Computed values

## Tl₃BO₃ (space group No. 176), neutral B monovacancy (V(B)), simulation box of 28 atoms
r2SCAN results
calculated widest gap near the Fermi level: 1.349 eV
calculated gap between filled and empty levels: 0.000 eV

## scandium indium nitride (ScIn₂N₃) (space group No. 71), (010) surface, t_film = 9.3 Å
r²SCAN+rVV10+SOC results
surface energy: 1.25 J/m²